DFT results

compound	symmetry	theory	result
monoclinic PaLiNa2S4	P2/m, #10	r²SCAN shifted to the HSE06 gap	E_onset (direct absorption, α = 1/μm) 2.98 eV; theoretical offset of the absorption onset above the band gap 0.20 eV; E_onset (direct absorption, α = 10/μm) 3.15 eV; direct-transition absorption coefficient α(589 nm) 0.00 per μm; η_max of an ideal 0.5 μm thick solar cell (direct transitions only) 5.1 %
tetragonal ZnNiGe	I4/mmm, #139	DFT-r2SCAN	average net Bader charge per Ni atom -0.39 e; average net Bader charge per Zn atom 0.24 e; average net Bader charge per Ge atom 0.15 e
hexagonal Gd2CBr	P63/mmc, #194	DFT-r2SCAN	slope of ln(magnetic moment) vs. ln(volume) 0.04; incompressibility K 72.6 GPa
rhombohedral CuBa2Si	R3m, #160	r²SCAN+rVV10	average atomic basin volume of barium from Bader analysis 47.6 Å3; average atomic basin volume of copper from Bader analysis 20.4 Å3; average atomic basin volume of silicon from Bader analysis 28.8 Å3
orthorhombic Ni2YSr3O8	Amm2, #38	DFT-HSE06	size of the largest magnetic moment inside any nickel atomic sphere 0.94 Bohr magnetons; size of the largest magnetic moment inside any oxygen atomic sphere 0.16 Bohr magnetons
Pd7Cu4Sn	P-3m1	DFT-r2SCAN	real part of the relative permittivity at 633 nm -9.5; imaginary part of the dielectric function at 633 nm 15
orthorhombic In2Mg5Ba	Immm, #71	DFT-r2SCAN	average atomic basin volume of barium from Bader analysis 31.7 Å3; average atomic basin volume of magnesium from Bader analysis 14.5 Å3; average atomic basin volume of indium from Bader analysis 59.0 Å3
Rb3AsBr6	P21/c	r²SCAN+rVV10 shifted to the HSE06 gap	refractive index at 589 nm nearly parallel to a* 2.02; principal refractive index at 589 nm (axis inclined 3° to c) 2.02; refractive index at 589 nm for light polarized along b 2.04
Y6BiSb2Te3	C2/m	r²SCAN+rVV10	small-sphere absorption in water over the 400–700 nm range 11 μm²/μm³; small-sphere absorption in water over the 700–1350 nm range 17 μm²/μm³
LiPaVO5	C2/c	DFT-r2SCAN	n(O 2p) per atom summed over filled states 4.7; oxygen 2p band centre (filled states only, valence band top at zero) -4.98 eV
orthorhombic NpMnO4	Cmmm, #65	DFT-HSE06	theoretical bandgap 0.70 eV
rhombohedral Pd2Y3	R-3, #148	DFT-r2SCAN	interband ε2 at 0.5 eV 80; interband ε2 at 0.75 eV 51; interband ε2 at 1 eV 38; interband ε2 at 1.25 eV 32; interband ε2 at 1.5 eV 23; interband ε2 at 2 eV 15